Computed values

A N substitutional on O (site 4 of 4) in orthorhombic SnHf2GeO8 in Cmm2, No. 35 (sublattice concentration 1/32) was studied in r²SCAN, where its a equals 6.668 angstrom, its lattice parameter b equals 6.663 angstrom, its lattice constant c equals 6.296 angstrom, its average distance from the dopant site to its 3 nearest neighbors equals 2.091 angstrom and its ΔV_atom/V_atom equals 0.386 %.

tetragonal Zr2MgAs2 in P4/mbm, No. 127 was studied in r²SCAN, where its a equals 7.342 angstrom, its lattice constant c equals 3.606 angstrom, its crystal density equals 6.091 g cm⁻³, its average distance from each atom to its closest neighbor equals 2.789 angstrom and its closest atom–atom distance equals 2.787 angstrom.

Within GAM, cubic SnPd4Ag in F-43m, No. 216 is found to have an average volume per atom of 18.3 Å³/atom.

Within GGA-PBEsol, a P substitutional on Se (next to 4 Zn) in trigonal Zn3HgSe2Te2 in P3m1, No. 156 (sublattice concentration 1/8) is found to have a calculated ε(lowest unoccupied) − ε(highest occupied) of 0.000 eV.

A freestanding sheet of SnInTe was studied in r²SCAN, where its E_vac − E_VBM equals 4.93 eV.

Within N12-SX, monoclinic GaAgP2S6 in C2, No. 5 is found to have a calculated Eg of 2.10 eV.

a triclinic TiCsSeS2(100) slab in P-1, No. 2 (5.4-Å-thick slab) was studied in GGA-PBEsol, where its E_vac − E_CBM equals 3.74 eV.

a monoclinic LiPoO2Br(001) slab in P2_1/m, No. 11 (21.5-Å-thick slab) was studied in SG4, where its E_vac − E_VBM equals 5.67 eV.

Within optB86b-vdW, PuSb in Fm-3m is found to have an average DOS within approximately ±0.2 eV of the Fermi level of 3.642 states/eV per atom, a Fermi velocity averaged over the Fermi surface of 0.759 10⁵ m/s, a spin polarization near the Fermi level of 97.78 % and a largest atomic spin magnetic moment of 5.003 μB. Experiment gives PuSb (Fm-3m) an ordered moment of 0.63 μB (for Pu).

Within HSE, a Se substitutional on Br in a sheet of Mn2CdBr6 (sublattice concentration 1/24) is found to have a calculated widest gap in the density of states around EF of 2.727 eV, a calculated ε(lowest unoccupied) − ε(highest occupied) of 0.795 eV, a total spin moment per cell of 39 μB and a largest atomic spin magnetic moment of 4.570 μB.

A (110) film of Cu8Sb (about 11 Å thick, with Ag for the outermost Cu) was studied in GGA-PBEsol, where its average distance from each atom to its closest neighbor equals 2.570 angstrom, its distance between the outermost atomic planes equals 11.36 angstrom and its distance from a substituent to the closest unsubstituted atom of the slab equals 2.749 angstrom.

Within GGA-PBEsol, La3Al2 in P4/mbm is found to have a bulk modulus B0 of 45 GPa.

The (010) surface of W2GeSi3 in Immm (4.0 Å film) was studied in LDA, where its average DOS within approximately ±0.2 eV of the Fermi level equals 1.030 states/eV per atom.

An In substitutional on Ga in Heusler GaCo2Nb (sublattice concentration 1/8) was studied in PBEsol+DMFT, where its largest screened d-shell local moment in the paramagnetic phase equals 0.586 μB and its maximum instantaneous local moment of a d shell equals 1.701 μB.

A Cu substitutional on Zn in triclinic ZnSn2PbS4 in P1, No. 1 (sublattice concentration 1/4) was studied in r²SCAN, where its energy of substitution equals 1.67 eV.

Within r²SCAN, the (100) surface of In4AlPSb4 in Imm2 (6.7 Å film) is found to have an E_vac − E_CBM of 4.42 eV.

Ba3SrAg in Pm-3m was studied in r²SCAN, where its formation energy per atom equals -0.07 eV/atom.

TiGe2 in P21/m was studied in r²SCAN (remark: doubtful: the average over energy may be far from the value at the Fermi level itself, and can even change the other way), where its average DOS within approximately ±0.4 eV of the Fermi level equals 0.364 states/eV per atom.

Within GGA-PBEsol, a neutral Au vacancy in Fe2Pd5Au in Pbam (32-atom cell) is found to have an average DOS within approximately ±0.4 eV of the Fermi level of 1.008 states/eV per atom, a spin polarization near the Fermi level of -60.80 %, a total spin moment per cell of 33.23 μB and a largest atomic spin magnetic moment of 3.352 μB.

a trigonal Cu2RhSc3(10-10) slab in P-3m1, No. 164 (7.8-Å-thick slab) was studied in SevenNet-l3i5 (machine-learned potential), where its surface energy per unit area equals 1.09 J m-2.

Within LDA, a P substitutional on Cu in 2H-CuYO2 (sublattice concentration 1/8) is found to have a total spin moment per cell of 2 μB and a largest atomic spin magnetic moment of 1.198 μB.

Neutral C at an interstitial site in tetragonal Ti3B2 in P4/mbm, No. 127 (30-site supercell, μ_B at the B-rich limit) was studied in HSE (remark: doubtful: it includes the strain energy of another functional's geometry), where its formation energy E_f equals -0.61 eV.

Within r²SCAN, a tetragonal ZnCoY2(110) slab in P4/mmm, No. 123 (4.8-Å-thick slab) is found to have an electron work function of 3.22 eV.

A Sc substitutional on Hf in monoclinic InTiHf2C in P2/m, No. 10 (sublattice concentration 1/12) was studied in GGA-PBEsol (remark: doubtful: it relaxed to a cell whose proportions differ from the given one's by over 8%), where its average DOS within approximately ±0.4 eV of the Fermi level equals 0.632 states/eV per atom.

Within GGA-PBEsol, a neutral vacant Si site in rhombohedral MoSiC2 in R3m, No. 160 (28-atom host supercell, chemical potentials taken from the elemental phases) is found to have a formation energy E_f of 4.00 eV.

A neutral Mn-on-Pt antisite defect (next to 1 Fe, 3 Mn and 8 Ni) in orthorhombic Ni6Pt2FeMn3 in Pmm2, No. 25 (24-atom host supercell, chemical potentials taken from the elemental phases) was studied in r²SCAN, where its formation energy E_f equals 0.51 eV.

A Br substitutional on S in monoclinic TaHfS2Se2 in C2/m, No. 12 (sublattice concentration 1/12) was studied in r²SCAN+D3(BJ), where its energy of substitution equals -0.15 eV.

Within GGA-PBEsol, tetragonal MoWTa4 in P4/mmm, No. 123 is found to have an average DOS within approximately ±0.2 eV of the Fermi level of 0.944 states/eV per atom, a shear modulus (VRH average) of 60.23 GPa, an E_Hill of 166.3 GPa, an elastic stiffness coefficient c11 of 354.2 GPa, an elastic stiffness coefficient c12 of 170.9 GPa and an elastic stiffness coefficient c13 of 176.8 GPa.

A neutral vacant W site in orthorhombic WV2Si6 in C222, No. 21 (supercell of 36 atoms) was studied in GGA-PBEsol, where its average DOS within approximately ±0.4 eV of the Fermi level equals 0.408 states/eV per atom.

Within r²SCAN+SOC, an In substitutional on B (site 3 of 3) in monoclinic AlB6N7 in C2, No. 5 (sublattice concentration 1/24) is found to have a calculated widest gap in the density of states around EF of 4.313 eV and a calculated ε(lowest unoccupied) − ε(highest occupied) of 4.313 eV.

Within r²SCAN, a neutral vacant B site (site 3 of 3) in orthorhombic MoW2NbB4 in Amm2, No. 38 (supercell of 24 atoms) (remark: doubtful: the average over energy may be far from the value at the Fermi level itself, and can even change the other way) is found to have an average DOS within approximately ±0.4 eV of the Fermi level of 0.374 states/eV per atom.

a tetragonal Hg4MgSTe4(100) slab in I-4m2, No. 119 (6.8-Å-thick slab) was studied in PBEsol+D3 (remark: doubtful: it includes the strain energy of another functional's geometry), where its surface energy per unit area equals 0.42 J m-2.